Calculated properties

Formula  Symmetry  Theory  Formation energy [eV/atom]
calcite-type InBO3  R-3c  r²SCAN  -2.29